{"formula": "NaBS2O8", "sg": "P2/c", "xc": "r2SCAN meta-GGA", "stiffness matrix element C44 [GPa]": 18.6, "stiffness matrix element C55 [GPa]": 22.8, "stiffness matrix element C66 [GPa]": 13.6, "stiffness matrix element C15 [GPa]": -3.6, "stiffness matrix element C25 [GPa]": 5.6, "stiffness matrix element C35 [GPa]": -27.3}
{"formula": "Ba2MnInS5", "sg": "Cmc21", "xc": "r²SCAN+rVV10", "stiffness matrix element C44 [GPa]": 8.8, "stiffness matrix element C55 [GPa]": 28.2, "stiffness matrix element C66 [GPa]": 28.3}
{"formula": "InF2", "sg": "C2/m", "xc": "r2SCAN meta-GGA", "stiffness matrix element C11 [GPa]": 62.9, "stiffness matrix element C12 [GPa]": 23.9, "stiffness matrix element C13 [GPa]": 45.2, "stiffness matrix element C22 [GPa]": 85.2, "stiffness matrix element C23 [GPa]": 64.0, "stiffness matrix element C33 [GPa]": 91.7}
{"formula": "Ag2NiF8", "sg": "P21/c", "xc": "r²SCAN+U", "stiffness matrix element C44 [GPa]": 19.2, "stiffness matrix element C55 [GPa]": 43.6, "stiffness matrix element C66 [GPa]": 7.2, "stiffness matrix element C15 [GPa]": 0.9, "stiffness matrix element C25 [GPa]": -0.5, "stiffness matrix element C35 [GPa]": 17.2}
{"formula": "Ba3WO6", "sg": "R-3", "xc": "r2SCAN meta-GGA", "stiffness matrix element C15 [GPa]": 6.4}
{"formula": "Y5In3Al", "sg": "P6_3/mcm", "xc": "r2SCAN meta-GGA", "stiffness matrix element C11 [GPa]": 115, "stiffness matrix element C12 [GPa]": 48.7, "stiffness matrix element C13 [GPa]": 27.4, "stiffness matrix element C33 [GPa]": 97.8, "stiffness matrix element C44 [GPa]": 34.3}
{"formula": "Sc5Pt4Si6", "sg": "Immm", "xc": "r2SCAN meta-GGA", "stiffness matrix element C44 [GPa]": 90.1, "stiffness matrix element C55 [GPa]": 77.6, "stiffness matrix element C66 [GPa]": 92.4}
{"formula": "Ti2Co3Al", "sg": "Cmmm", "xc": "r2SCAN meta-GGA", "stiffness matrix element C44 [GPa]": 116, "stiffness matrix element C55 [GPa]": 114, "stiffness matrix element C66 [GPa]": 102}
{"formula": "NiGeF6", "sg": "R-3", "xc": "r²SCAN+U", "stiffness matrix element C15 [GPa]": -11.0}
{"formula": "Ta3AsP6O24", "sg": "R3", "xc": "r2SCAN meta-GGA", "stiffness matrix element C11 [GPa]": 105, "stiffness matrix element C12 [GPa]": 30.2, "stiffness matrix element C13 [GPa]": 38.6, "stiffness matrix element C33 [GPa]": 73.0, "stiffness matrix element C44 [GPa]": 47.8, "stiffness matrix element C14 [GPa]": -10.9}
{"formula": "NaVO2(IO3)2·H2O", "sg": "P21", "xc": "r²SCAN+rVV10", "stiffness matrix element C44 [GPa]": 32.5, "stiffness matrix element C55 [GPa]": 24.1, "stiffness matrix element C66 [GPa]": 26.8, "stiffness matrix element C15 [GPa]": 2.0, "stiffness matrix element C25 [GPa]": -1.8, "stiffness matrix element C35 [GPa]": -17.0}
{"formula": "Ba2Mg3H10", "sg": "C2/m", "xc": "r2SCAN meta-GGA", "stiffness matrix element C46 [GPa]": 0.6}